First-principles data

formula & symmetry & method & result \\
\hline
Sr2CaO3 & Fddd, #70 & r²SCAN & elastic stiffness constant C44 60.6 GPa; elastic stiffness constant C55 69.9 GPa; elastic stiffness constant C66 61.5 GPa \\
YGaO3 & C2/c & r²SCAN & elastic stiffness constant C11 199 GPa; elastic stiffness constant C12 120 GPa; elastic stiffness constant C13 117 GPa; elastic stiffness constant C22 135 GPa; elastic stiffness constant C23 66.6 GPa; elastic stiffness constant C33 252 GPa \\
Ti2Ni2Cu3 & C2/m, #12 & r²SCAN & elastic stiffness constant C46 6.4 GPa \\
AgSn3Se4 & Cmmm, #65 & r2SCAN+rVV10 & elastic stiffness constant C44 16.3 GPa; elastic stiffness constant C55 39.4 GPa; elastic stiffness constant C66 15.1 GPa \\
SrLaN2 & C2/m, #12 & r²SCAN & elastic stiffness constant C44 33.7 GPa; elastic stiffness constant C55 57.5 GPa; elastic stiffness constant C66 28.3 GPa; elastic stiffness constant C15 22.0 GPa; elastic stiffness constant C25 -0.3 GPa; elastic stiffness constant C35 42.8 GPa \\
AuIn8Sn2 & C2/m & r²SCAN & elastic stiffness constant C44 8.3 GPa; elastic stiffness constant C55 8.5 GPa; elastic stiffness constant C66 8.9 GPa; elastic stiffness constant C15 0.3 GPa; elastic stiffness constant C25 -3.3 GPa; elastic stiffness constant C35 1.2 GPa \\
Bi2Pd2O7 & Fd-3m & r²SCAN & elastic stiffness constant C11 277 GPa; elastic stiffness constant C12 140 GPa; elastic stiffness constant C44 85.0 GPa \\
C10H8MnN6O4S2 & P-1, #2 & r2SCAN+rVV10 & elastic stiffness constant C24 0.0 GPa; elastic stiffness constant C25 -1.9 GPa; elastic stiffness constant C26 -4.3 GPa; elastic stiffness constant C34 -4.1 GPa; elastic stiffness constant C35 4.1 GPa; elastic stiffness constant C36 -5.9 GPa \\
Ca2ZnFeSi4O12 & C2, #5 & r2SCAN+U & elastic stiffness constant C44 71.0 GPa; elastic stiffness constant C55 47.2 GPa; elastic stiffness constant C66 18.7 GPa; elastic stiffness constant C15 20.4 GPa; elastic stiffness constant C25 15.1 GPa; elastic stiffness constant C35 24.3 GPa \\
SrLaZn4 & Imm2, #44 & r²SCAN & elastic stiffness constant C44 16.3 GPa; elastic stiffness constant C55 18.5 GPa; elastic stiffness constant C66 6.4 GPa \\
LaNiRhIn2 & P4/nmm, #129 & r²SCAN & elastic stiffness constant C11 141 GPa; elastic stiffness constant C12 67.6 GPa; elastic stiffness constant C13 80.9 GPa; elastic stiffness constant C33 129 GPa; elastic stiffness constant C44 12.0 GPa; elastic stiffness constant C66 29.3 GPa \\
FeS2O6 (iron(II) dithionate) & P-1, #2 & r2SCAN+U & elastic stiffness constant C45 -1.8 GPa; elastic stiffness constant C46 -0.3 GPa; elastic stiffness constant C56 0.3 GPa \\